Relaxed structures from a DFT study of atomic H adsorbed on Si-terminated tetragonal MoSi2(112) precovered with 4.8 H per nm²

They can include metastable forms and reference structures, such as a clean host or a free molecule. Learned potentials proposed many of the starting structures, and made any amorphous part.

A slab (H9Mo32Si80), relaxed in rev-vdW-DF2 with the first 64 atoms held:
121
Lattice="12.8556 0 0 -0.0108 12.8556 0 0 0 22.5" pbc="T T F"
Si 0.033 0.033 6
Si 6.461 0.033 6
Si 3.244 3.247 6
Si 9.672 3.247 6
Si 0.028 6.461 6
Si 6.456 6.461 6
Si 3.239 9.675 6
Si 9.667 9.675 6
Si 4.03 0.817 6.673
Si 10.458 0.817 6.673
Si 0.814 4.031 6.673
Si 7.242 4.031 6.673
Si 4.025 7.245 6.673
Si 10.453 7.245 6.673
Si 0.808 10.459 6.673
Si 7.236 10.459 6.673
Mo 1.63 1.631 7.321
Mo 8.058 1.631 7.321
Mo 4.841 4.845 7.321
Mo 11.269 4.845 7.321
Mo 1.624 8.059 7.321
Mo 8.052 8.059 7.321
Mo 4.836 11.273 7.321
Mo 11.263 11.273 7.321
Si 5.657 2.445 7.968
Si 12.085 2.445 7.968
Si 2.44 5.659 7.968
Si 8.868 5.659 7.968
Si 5.652 8.873 7.968
Si 12.079 8.873 7.968
Si 2.435 12.087 7.968
Si 8.863 12.087 7.968
Si 0.015 0.015 8.641
Si 6.443 0.015 8.641
Si 3.226 3.229 8.641
Si 9.654 3.229 8.641
Si 0.01 6.443 8.641
Si 6.438 6.443 8.641
Si 3.221 9.657 8.641
Si 9.649 9.657 8.641
Mo 4.042 0.829 9.289
Mo 10.47 0.829 9.289
Mo 0.826 4.043 9.289
Mo 7.253 4.043 9.289
Mo 4.037 7.257 9.289
Mo 10.465 7.257 9.289
Mo 0.82 10.471 9.289
Mo 7.248 10.471 9.289
Si 1.642 1.643 9.937
Si 8.069 1.643 9.937
Si 4.853 4.857 9.937
Si 11.281 4.857 9.937
Si 1.636 8.071 9.937
Si 8.064 8.071 9.937
Si 4.847 11.285 9.937
Si 11.275 11.285 9.937
Si 5.639 2.427 10.609
Si 12.066 2.427 10.609
Si 2.422 5.641 10.609
Si 8.85 5.641 10.609
Si 5.633 8.855 10.609
Si 12.061 8.855 10.609
Si 2.417 12.069 10.609
Si 8.845 12.069 10.609
Mo 0.01 0.019 11.258
Mo 6.451 0.009 11.261
Mo 3.216 3.245 11.263
Mo 9.668 3.232 11.262
Mo 0.018 6.458 11.285
Mo 6.424 6.465 11.267
Mo 3.232 9.645 11.275
Mo 9.657 9.662 11.269
Si 10.459 0.808 11.84
Si 0.834 4 11.842
Si 4.021 0.815 11.863
Si 7.229 4.027 11.866
Si 4.03 7.237 11.883
Si 10.45 7.248 11.876
Si 0.803 10.459 11.875
Si 7.233 10.459 11.872
Si 8.038 1.654 12.741
Si 11.222 4.862 12.706
Si 1.615 8.065 12.735
Si 8.042 8.058 12.737
Si 4.822 11.285 12.739
Si 11.255 11.285 12.726
Si 1.63 1.625 12.768
Si 4.842 4.849 12.769
Mo 5.626 2.419 13.118
Mo 8.826 5.638 13.122
Mo 2.415 12.062 13.113
Mo 12.028 2.389 13.186
Mo 2.403 5.623 13.222
Mo 5.63 8.847 13.222
Mo 12.043 8.854 13.224
Mo 8.829 12.058 13.161
Si 0.028 0.026 13.845
Si 6.407 0.081 13.844
Si 9.615 9.706 13.847
Si 3.255 3.25 13.851
Si 9.605 3.324 13.868
Si 6.45 6.468 13.856
Si 12.81 6.535 13.877
Si 3.186 9.721 13.857
Si 10.246 0.898 14.294
Si 0.46 4.201 14.261
Si 3.859 0.896 14.474
Si 7.061 4.104 14.472
Si 3.791 7.395 14.495
Si 10.127 7.388 14.488
Si 0.668 10.559 14.5
Si 7.037 10.597 14.498
H 2.629 5.957 14.934
H 5.886 9.142 14.932
H 12.22 9.254 14.926
H 3.919 0.888 15.983
H 7.119 4.108 15.98
H 3.928 7.419 15.99
H 10.217 7.406 15.994
H 0.794 10.591 15.996
H 7.153 10.646 15.995

A slab (H8Mo32Si80), relaxed in rev-vdW-DF2 with the first 64 atoms held:
120
Lattice="12.8556 0 0 -0.0108 12.8556 0 0 0 22.5" pbc="T T F"
Si 0.033 0.033 6
Si 6.461 0.033 6
Si 3.244 3.247 6
Si 9.672 3.247 6
Si 0.028 6.461 6
Si 6.456 6.461 6
Si 3.239 9.675 6
Si 9.667 9.675 6
Si 4.03 0.817 6.673
Si 10.458 0.817 6.673
Si 0.814 4.031 6.673
Si 7.242 4.031 6.673
Si 4.025 7.245 6.673
Si 10.453 7.245 6.673
Si 0.808 10.459 6.673
Si 7.236 10.459 6.673
Mo 1.63 1.631 7.321
Mo 8.058 1.631 7.321
Mo 4.841 4.845 7.321
Mo 11.269 4.845 7.321
Mo 1.624 8.059 7.321
Mo 8.052 8.059 7.321
Mo 4.836 11.273 7.321
Mo 11.263 11.273 7.321
Si 5.657 2.445 7.968
Si 12.085 2.445 7.968
Si 2.44 5.659 7.968
Si 8.868 5.659 7.968
Si 5.652 8.873 7.968
Si 12.079 8.873 7.968
Si 2.435 12.087 7.968
Si 8.863 12.087 7.968
Si 0.015 0.015 8.641
Si 6.443 0.015 8.641
Si 3.226 3.229 8.641
Si 9.654 3.229 8.641
Si 0.01 6.443 8.641
Si 6.438 6.443 8.641
Si 3.221 9.657 8.641
Si 9.649 9.657 8.641
Mo 4.042 0.829 9.289
Mo 10.47 0.829 9.289
Mo 0.826 4.043 9.289
Mo 7.253 4.043 9.289
Mo 4.037 7.257 9.289
Mo 10.465 7.257 9.289
Mo 0.82 10.471 9.289
Mo 7.248 10.471 9.289
Si 1.642 1.643 9.937
Si 8.069 1.643 9.937
Si 4.853 4.857 9.937
Si 11.281 4.857 9.937
Si 1.636 8.071 9.937
Si 8.064 8.071 9.937
Si 4.847 11.285 9.937
Si 11.275 11.285 9.937
Si 5.639 2.427 10.609
Si 12.066 2.427 10.609
Si 2.422 5.641 10.609
Si 8.85 5.641 10.609
Si 5.633 8.855 10.609
Si 12.061 8.855 10.609
Si 2.417 12.069 10.609
Si 8.845 12.069 10.609
Mo 0.013 0.016 11.254
Mo 6.444 0.03 11.268
Mo 3.24 3.221 11.264
Mo 9.649 3.226 11.255
Mo 0.008 6.435 11.254
Mo 6.435 6.435 11.257
Mo 3.219 9.653 11.254
Mo 9.645 9.663 11.257
Si 10.455 0.813 11.847
Si 4.022 0.821 11.872
Si 0.802 4.029 11.869
Si 7.236 4.035 11.88
Si 4.021 7.243 11.872
Si 10.452 7.239 11.869
Si 7.239 10.449 11.869
Si 0.807 10.451 11.871
Si 8.054 1.63 12.719
Si 4.831 4.851 12.747
Si 4.834 11.266 12.747
Si 11.274 11.255 12.739
Si 1.633 1.629 12.773
Si 11.271 4.847 12.765
Si 1.625 8.056 12.761
Si 8.053 8.06 12.765
Mo 2.417 5.632 13.127
Mo 8.847 5.643 13.115
Mo 5.626 8.85 13.127
Mo 12.055 8.842 13.125
Mo 2.414 12.053 13.123
Mo 5.627 2.416 13.226
Mo 12.051 2.409 13.158
Mo 8.83 12.056 13.168
Si 3.236 3.239 13.849
Si 9.658 3.266 13.841
Si 0.041 6.46 13.849
Si 6.461 6.461 13.848
Si 9.672 9.663 13.848
Si 0.068 12.852 13.848
Si 6.459 0 13.85
Si 3.251 9.673 13.854
Si 10.447 0.765 14.298
Si 4.057 0.648 14.488
Si 0.848 3.938 14.477
Si 7.281 3.969 14.499
Si 4.024 7.186 14.472
Si 10.431 7.197 14.475
Si 0.806 10.385 14.475
Si 7.17 10.412 14.494
H 5.939 2.713 14.93
H 4.092 0.727 15.994
H 0.836 3.975 15.986
H 7.352 4.049 15.997
H 4.034 7.205 15.982
H 10.469 7.215 15.985
H 0.819 10.433 15.983
H 7.228 10.469 16.002
